With HSE06+D3(BJ), we obtain for a two-dimensional (2D) nanosheet of SbTeBr (P3m1) (2 layers thick) a theoretical smallest direct gap of 1.226 eV and a hole mass (harmonic mean over directions) of 0.843 m_e.
Calculations on Sc$_{3}$CoCu$_{2}$ (010) (Cmmm) (13.4 Å thick layer) with DFT-HSE06 yield a density of states within about 0.2 eV of the Fermi level of 0.491 states/eV per atom.
With DFT-PBEsol, we obtain for substitutional Cd on the Al site in Ti$_{2}$Al (I4/mmm) (sublattice concentration 1/9) a substitution energy of 0.79 eV.
With DFT-r2SCAN, we obtain for substitutional Sb on the As site (site 1 of 2) in Ga$_{3}$NPAs (P3m1) (sublattice concentration 1/8) a lattice constant a of 3.713 Å, a lattice constant c of 18.25 Å, a mean distance from the doped site to its 4 nearest neighbours of 2.524 Å and a change in volume per atom of 1.321 %.
Calculations on Cs$_{2}$K$_{2}$CdAsP (R3m) with DFT-HSE06 yield a formation energy of -0.41 eV/atom.
Calculations on HfCoSi (100) (P4/nmm) (11.1 Å thick layer) with HISS yield a density of states within about 0.2 eV of the Fermi level of 0.288 states/eV per atom.
With DFT-PBEsol, we obtain for CsRbH$_{2}$Br$_{3}$Cl (C2) a mean electronic relative permittivity of 2.793 and a long-wavelength refractive index (mean over directions) of 1.671.
With HSE06+D3(BJ), we obtain for Nb3VTe8 (R-3m) (remark: not the ground state) a magnetic moment of 0.24 μB/atom.